Task: estimate the r2SCAN result for CuAl2-type BMo2.
Answer: ρλ figure of merit along the worst transport axis 8.73 ×10⁻¹⁶ Ω m²

Q: What does r2SCAN give for monoclinic AlGe6La2 (C2/m, #12)?
A: The ρλ figure of merit along the worst transport axis is 68.1 ×10⁻¹⁶ Ω m².

Q: What does r2SCAN give for hexagonal Co6FeGa (P-6m2, #187)?
A: The ρλ figure of merit along the worst transport axis is 10.4 ×10⁻¹⁶ Ω m² and the transport spin polarisation is 73 %.

Q: What does r2SCAN give for tetragonal AsGaPd2Sr (P4/nmm, #129)?
A: The ρλ figure of merit along the worst transport axis is 16.5 ×10⁻¹⁶ Ω m².

Task: estimate the r²SCAN+rVV10 result for monoclinic BiSnSr (Cm, #8).
Answer: ρλ figure of merit along the worst transport axis 150 ×10⁻¹⁶ Ω m²

Q: What does r2SCAN give for LaOsRhB2 (F222)?
A: The ρλ figure of merit along the worst transport axis is 37.7 ×10⁻¹⁶ Ω m².

Q: What does r2SCAN give for orthorhombic Ca3Ni2Si3 (Cmcm, #63)?
A: The ρλ figure of merit along the worst transport axis is 33.4 ×10⁻¹⁶ Ω m².

Task: estimate the r2SCAN result for rhombohedral PtSrZn2 (R-3m, #166).
Answer: ρλ figure of merit along the worst transport axis 38.4 ×10⁻¹⁶ Ω m²

Q: What does r2SCAN give for tetragonal In2Ir3V (P4/mmm, #123)?
A: The ρλ figure of merit along the worst transport axis is 18.8 ×10⁻¹⁶ Ω m².

Q: What does r2SCAN give for orthorhombic Pd2RhY6 (Immm, #71)?
A: The ρλ figure of merit along the worst transport axis is 41.4 ×10⁻¹⁶ Ω m².

Q: What does r2SCAN give for hexagonal OSn3Zr5 (P63/mcm, #193)?
A: The ρλ figure of merit along the worst transport axis is 35.9 ×10⁻¹⁶ Ω m².

Task: estimate the r2SCAN result for monoclinic Ga5Pt2Y4 (P2/m, #10).
Answer: ρλ figure of merit along the worst transport axis 23.7 ×10⁻¹⁶ Ω m²